First-principles data

Within HSE06, Sn on P's site in Ga3AlP4 (P-43m) (an ordered alloy) is found to have a distance from the Sn atom to its nearest neighbour, Ga (charge +1) of 2.57 Å, a displacement of the Sn atom from the lattice site (charge +1) of 0.07 Å, a distance from the Sn atom to its nearest neighbour, Ga (charge 0) of 2.54 Å, a displacement of the Sn atom from the lattice site (charge 0) of 0.09 Å, a distance from the Sn atom to its nearest neighbour, Ga (charge -1) of 2.51 Å and a displacement of the Sn atom from the lattice site (charge -1) of 0.03 Å.